Simulation summary

PdCu<sub>2</sub>Ti<sub>3</sub> [P4/mmm, No. 123]
functional: vdW-DF-cx
N(E) within ~0.2 eV of E<sub>F</sub>: 1.329 states/eV per atom

ordered Sc<sub>0.75</sub>Al<sub>0.25</sub>N [Pm-3m, No. 221], [001] axis strained uniaxially by -1.5%
functional: r²SCAN+rVV10
computed band-gap energy: 0.7 eV

Nb<sub>3</sub>Ti<sub>3</sub>Si<sub>4</sub> [Amm2, No. 38]
functional: HSE06 hybrid DFT
N(E) within ~0.2 eV of E<sub>F</sub>: 0.267 states/eV per atom

HfZr3Pd8 [Immm]
functional: PET-MAD-S 1.6 (machine-learned potential)
v<sub>t</sub> (polycrystal): 1.638 km s⁻¹
θ<sub>D</sub> from elastic constants: 214.7 K

Al<sub>2</sub>GaScN<sub>4</sub> [Cmmm, No. 65]
functional: HSE06 hybrid DFT
computed lowest direct band-gap energy E<sub>dir</sub>: 3.584 eV

Ni<sub>3</sub>Cd<sub>2</sub>Si [R-3m, No. 166]
functional: DFT (PBEsol)
formation enthalpy: -0.3 eV atom⁻¹

Al4N3P [Pm]
functional: DFT (PBEsol)
formation enthalpy: -1.1 eV atom⁻¹

PbLi<sub>2</sub>SSe<sub>2</sub> [Cmc2<sub>1</sub>, No. 36]
functional: r2SCAN meta-GGA
lowest zone-center optical phonon frequency (negative if imaginary): 38.87 1/cm

Ni<sub>2</sub>LaB<sub>2</sub> [C2/c, No. 15]
functional: HSE06 hybrid DFT
computed band-gap energy: 0.0 eV

Mg<sub>3</sub>N<sub>2</sub> [P6<sub>3</sub>/mmc, No. 194]
functional: SG4
lowest zone-center optical phonon frequency (negative if imaginary): 137.1 1/cm

GeSbTe3 [P21/m]
functional: LAK
remark: doubtful
N(E) within ~0.2 eV of E<sub>F</sub>: 0.519 states/eV per atom

In3BiSb4O12 [P1]
functional: r²SCAN+D4
orientationally averaged electronic relative permittivity ε<sub>r</sub>,∞: 4.279
direction-averaged n(0): 2.069

Al<sub>3</sub>BP<sub>4</sub> [R3m, No. 160]
functional: HSE06 hybrid DFT
computed lowest direct band-gap energy E<sub>dir</sub>: 1.979 eV

BaO [P63/m]
functional: HSE06 hybrid DFT
computed lowest direct band-gap energy E<sub>dir</sub>: 2.612 eV
observed: BaO (NaCl type, Fm-3m): smallest direct gap 3.98 eV (single crystal, 2 K, direct gap at X point)

ordered Mg<sub>0.5</sub>Zn<sub>0.5</sub>S [Cm, No. 8]
functional: r2SCAN meta-GGA
highest Gamma-point phonon wavenumber of the calculated cell: 360.0 1/cm

Sc2AsSe [R-3m]
functional: HSE06 hybrid DFT
remark: doubtful: it includes the strain energy of another functional's geometry
formation enthalpy: -1.7 eV atom⁻¹